Simulation summary

r2SCAN+rVV10 gives AlCa6Zn (100) [#139] (5.3 Å thick layer) (remark: doubtful: it includes the strain energy of another functional's geometry) a surface energy of 0.63 J/m2.
SOGGA gives AlIn2Sb3 (100) [#59] (7.5 Å thick layer) a calculated E_gap of 0.00 eV.
DFT (r2SCAN) predicts that CoRu2 (0001) [#164] (6.3 Å thick layer) has a density of states within about 0.2 eV of the Fermi energy of 1.274 states/eV per atom, a spin polarization around the Fermi energy of 5.19 % and a maximum local spin moment of 1.885 μ_B.
r2SCAN+D3(BJ)-ATM predicts that chlorine substituting for oxygen (next to 1 Hf and 1 Zr) in Ba3Hf2O9Zr [#164] (1 in every 18 substituted) has a calculated widest gap in the density of states around EF of 3.751 eV and a calculated energy of the lowest unoccupied state relative to the highest occupied state of 0.000 eV.
DFT (LDA) gives silicon substituting for phosphorus (site 2 of 2) in AsNb2P [#5] (1 in every 9 substituted) a calculated energy of the lowest unoccupied state relative to the highest occupied state of 0.000 eV.
PBEsol+D3(BJ) gives selenium substituting for bromine (4-fold site) in Br2ClRb [#2] (1 in every 12 substituted) a total spin moment per cell of 1 μ_B and a maximum local spin moment of 0.302 μ_B.
DFT (r2SCAN) gives CoAl3 [Cmcm] a unit-cell parameter a of 2.895 Å, a b lattice parameter of 9.287 Å and a cell length c of 8.060 Å.
DFT (r2SCAN) predicts that Al4Co5Ga [#123] has a softest optical mode frequency at q = 0 (negative if unstable) of 104.7 1/cm.
BEEF-vdW predicts that InGeGaTe3 [Fmm2] has a density of states within about 0.4 eV of the Fermi energy of 0.391 states/eV per atom.
DFT (r2SCAN) gives BCr2Pt6 (111) [#225] (4.6 Å thick layer) a total magnetic moment per atom of 0.75 μB per atom.
DFT (r2SCAN) gives CaLaZn (100) [#107] (5.4 Å thick layer) an average nearest-neighbour interatomic distance of 3.068 Å, a slab thickness between the outermost nuclei of 3.811 Å and a shortest interatomic distance of 2.926 Å.
DFT (PBEsol) gives BaPt2Al2 [P4/nmm] a softest optical mode frequency at q = 0 (negative if unstable) of 47.41 1/cm.